DFT results

Formula  Space group  Method  Result
La$_2$Rh$_6$SnB  R$\bar{3}$m  DFT (r2SCAN)  imaginary part of the interband dielectric function at 3 eV 11; imaginary part of the interband dielectric function at 5 eV 7.6
IrGa  C2/m  DFT (r2SCAN)  imaginary part of the interband dielectric function at 3 eV 13; imaginary part of the interband dielectric function at 5 eV 9.7
Ti$_6$SiN$_4$  Cmcm  DFT (r2SCAN)  imaginary part of the interband dielectric function at 3 eV 8.4; imaginary part of the interband dielectric function at 5 eV 7.9
YZrPSe  R3m  DFT (r2SCAN)  imaginary part of the interband dielectric function at 0.5 eV 68; imaginary part of the interband dielectric function at 0.75 eV 44; imaginary part of the interband dielectric function at 1 eV 28; imaginary part of the interband dielectric function at 1.25 eV 21; imaginary part of the interband dielectric function at 1.5 eV 16; imaginary part of the interband dielectric function at 2 eV 9.3
Ti5TaIr6  Immm  DFT (r2SCAN)  imaginary part of the interband dielectric function at 3 eV 25; imaginary part of the interband dielectric function at 5 eV 15
La$_3$RuPd$_2$  Cmmm  DFT (r2SCAN)  imaginary part of the interband dielectric function at 0.5 eV 51; imaginary part of the interband dielectric function at 0.75 eV 43; imaginary part of the interband dielectric function at 1 eV 33; imaginary part of the interband dielectric function at 1.25 eV 27; imaginary part of the interband dielectric function at 1.5 eV 25; imaginary part of the interband dielectric function at 2 eV 24
Sc$_3$Hf$_2$Zr$_3$  Immm  DFT (r2SCAN)  imaginary part of the interband dielectric function at 3 eV 13; imaginary part of the interband dielectric function at 5 eV 6.0
LaRh$_6$Sb$_4$  P$\bar{6}$m2  DFT (r2SCAN)  imaginary part of the interband dielectric function at 3 eV 13; imaginary part of the interband dielectric function at 5 eV 8.7
SrCa  P4/mmm  DFT (r2SCAN)  imaginary part of the interband dielectric function at 0.5 eV 38; imaginary part of the interband dielectric function at 0.75 eV 21; imaginary part of the interband dielectric function at 1 eV 19; imaginary part of the interband dielectric function at 1.25 eV 18; imaginary part of the interband dielectric function at 1.5 eV 9.8; imaginary part of the interband dielectric function at 2 eV 3.7
HfZrCSe  P$\bar{6}$m2  DFT (r2SCAN)  imaginary part of the interband dielectric function at 0.5 eV 38; imaginary part of the interband dielectric function at 0.75 eV 32; imaginary part of the interband dielectric function at 1 eV 32; imaginary part of the interband dielectric function at 1.25 eV 28; imaginary part of the interband dielectric function at 1.5 eV 23; imaginary part of the interband dielectric function at 2 eV 12
La$_3$Se$_2$S  I4/mmm  r2SCAN+rVV10  imaginary part of the interband dielectric function at 3 eV 1.8; imaginary part of the interband dielectric function at 5 eV 6.1
Ag$_{12}$Zn$_3$In  P4/mmm  DFT (r2SCAN)  imaginary part of the interband dielectric function at 3 eV 3.2; imaginary part of the interband dielectric function at 5 eV 3.6